According to DD-PBE0, hydrogen interstitial defect in amorphous In-Al-Zn oxide of metal composition In:Al:Zn = 3:1:2 (154-atom sample no. 6) (remark: a learned potential made the glass; the activation energy is too high, to judge by measurements on In-Ga-Zn oxides) has a long-range migration barrier from the lowest-energy site, charge state +1 of 1.11 eV.
At the HSE level, H_i in a-Sn-Zn-O (Sn:Zn = 1:2) (154-atom sample no. 4) (remark: a learned potential made the glass; the activation energy is too high, to judge by measurements on In-Ga-Zn oxides) shows a long-range migration barrier from the lowest-energy site, charge state +1 of 1.06 eV.
At the HISS level, interstitial H in amorphous In-Sn oxide (In:Sn = 5:1) (155-atom sample no. 3) (remark: a learned potential made the glass; the activation energy is too high, to judge by measurements on In-Ga-Zn oxides) shows a long-range migration barrier from the lowest-energy site, charge state +1 of 1.49 eV.
According to DD-PBE0, hydrogen interstitial defect in amorphous In-Sn-Zn oxide of metal composition In:Sn:Zn = 3:1:2 (145-atom sample no. 6) (remark: a learned potential made the glass; the activation energy is too high, to judge by measurements on In-Ga-Zn oxides) has a long-range migration barrier from the lowest-energy site, charge state +1 of 1.25 eV.
At the HISS level, H_i in low-density a-InGaZnO4 (ρ = 5.24 g/cm³) (168-atom sample no. 8) (remark: a learned potential made the glass; the activation energy is too high, to judge by measurements) shows a long-range migration barrier from the lowest-energy site, charge state +1 of 1.63 eV.
According to HSE06 (relaxed in HSE06), interstitial H in amorphous In-Ga-Sn-Zn oxide (In:Ga:Sn:Zn = 2:1:1:2) (145-atom sample no. 1) (remark: a learned potential made the glass; the activation energy is too high, to judge by measurements on In-Ga-Zn oxides) has a long-range migration barrier from the lowest-energy site, charge state +1 of 1.49 eV.
At the DD-PBE0 level, H_i in a-In-Ga-O (In:Ga = 1:5) (180-atom sample no. 3) (remark: a learned potential made the glass; the activation energy is too high, to judge by measurements) shows a long-range migration barrier from the lowest-energy site, charge state +1 of 1.62 eV.